Calculated properties

Crystal, Symmetry, Theory, Remark, Share of the crystal's semilocal gap that the face keeps [%]
MgSnP2, I-42d, derived from a search for surface states (r2SCAN), may differ on a face or cut of like energy, 75
In₃TaO₇, #2, derived from a search for surface states (r2SCAN), the crystal distorts in a learned potential, 91
AgAl₃As₂Te₂, #115, derived from a search for surface states (r2SCAN), -, 100
CuRhSnS₄, #74, derived from a search for surface states (r2SCAN), may differ on a face or cut of like energy, 0.00
Y4O4S3, Amm2, derived from a search for surface states (r2SCAN), -, 84
RhBO3, R-3c, derived from a search for surface states (r2SCAN), -, 55
low-pressure Mg₃BN₃, -, derived from a search for surface states (r2SCAN), -, 86
antiperovskite Mg₃SbN, -, derived from a search for surface states (r2SCAN), may differ on a face or cut of like energy, 99
Ca4HfN4, P-1, derived from a search for surface states (r2SCAN), -, 66
pyrochlore Lu₂Sn₂O₇, -, derived from a search for surface states (r2SCAN), may differ on a face or cut of like energy; a learned potential puts a cut that couldn't be used 0.33 J/m² lower, 18
LuGa(BO₃)₂, #148, derived from a search for surface states (r2SCAN), -, 85
BeGeN₂, #33, derived from a search for surface states (r2SCAN), may differ on a face or cut of like energy, 74